Task: estimate the LDA on r2SCAN+rVV10 geometries result for a free-standing (001) film of 6 cation layers cut from polar orthorhombic (Pca21) Hf0.5Zr0.5O2 (polar axis c, Hf and Zr in alternate planes, 1×2 cell, with 2 × (OH⁻ added on the positive face and H⁺ added on the negative face), doped with 2 Gd for Hf and 1 O vacancy per 53 Å² cell, dopants in the outermost cation layer at the polarization's negative face) (remark: the same calculation in r2SCAN+rVV10 missed its lab check; the doped film is only metastable with the dopants in the middle).
Answer: ΔE_seg with respect to the film centre (negative favours segregation) -0.568 eV per Gd

Q: What does one-shot HSE06 on r2SCAN+rVV10 orbitals and geometries give for a vacuum-separated HfO2 (100) slab containing 6 cation planes and constructed from the non-centrosymmetric orthorhombic structure (space group Pca2_1) (Gd-doped in the second cation plane, 2 Hf replaced and 1 O removed per 1×2 cell of 51 Å², no adsorbates, polar axis c) (remark: the same calculation in r2SCAN+rVV10 missed its lab check; the doped film is only metastable with the dopants in the middle)?
A: The ΔE_seg with respect to the film centre (negative favours segregation) is -0.172 eV per Gd.